Calculated properties

GeNi2Sr in #194, palladium replacing nickel, 1-in-16 replacement by TM (remark: doubtful: it includes the strain energy of another functional's geometry) -> ΔE_sub -0.3 eV
Ti2FeIr in Fm-3m, neutral Ir vacancy, 32-atom cell by r2SCAN meta-GGA (remark: doubtful) -> average outward breathing displacement of the defect's nearest neighbours -0.081 angstrom, maximum host-atom displacement Δr_max 0.081 angstrom
AsTeV in #71 by DFT (PBEsol) -> D(E) averaged from about 0.4 eV below to about 0.4 eV above E_F 0.839 states/eV per atom, near-E_F spin polarization 32.54 %, largest local magnetic moment (spin contribution) 0.672 μ_B
Ba3CaMg in #63, neutral magnesium vacancy defect, 30-atom cell, μ_i = μ_i(pure element) by SevenNet-0 (machine-learned potential) -> formation enthalpy 0.1 eV